DFT results

## K2O2Zn (space group Ibam)
r2SCAN+rVV10 results
shear modulus: 15 GPa
Young's modulus: 42 GPa

## Bi2CuRbSe3Te (space group Cmcm)
r2SCAN+rVV10 results
shear modulus: 14 GPa
Young's modulus: 38 GPa

## As2S2Sc3Ti (space group P4/mmm)
r2SCAN meta-GGA results
shear modulus: 62 GPa
Young's modulus: 153 GPa

## B4InNb2Ti (space group P-6m2)
DFT (PBE) results
shear modulus: 147 GPa
Young's modulus: 354 GPa

## Ti3MnOs3Ir (space group R-3m)
r2SCAN meta-GGA results
shear modulus: 134 GPa
Young's modulus: 342 GPa

## In2Zr (space group I41/amd)
r2SCAN meta-GGA results
shear modulus: 50 GPa
Young's modulus: 128 GPa

## AlNaS2 (space group I-42d)
r2SCAN+rVV10 results
shear modulus: 11 GPa
Young's modulus: 30 GPa

## Ba2O9Ti3V2 (space group P4/mmm)
DFT (PBE) results
shear modulus: 98.1 GPa
Young's modulus: 248 GPa

## Zr2BiAs (space group P63/mmc)
r2SCAN meta-GGA results
shear modulus: 60 GPa
Young's modulus: 152 GPa

## CeRhTl5 (space group P4/mmm)
r2SCAN meta-GGA results
shear modulus: 28.7 GPa
Young's modulus: 75 GPa

## anti-Ruddlesden–Popper As2Ca4O (space group I4/mmm), spin polarization neglected
r2SCAN meta-GGA results
shear modulus: 46 GPa
Young's modulus: 111 GPa

## Ga7ZnZr2 (space group Pmmm)
DFT (PBE) results
shear modulus: 27 GPa
Young's modulus: 74 GPa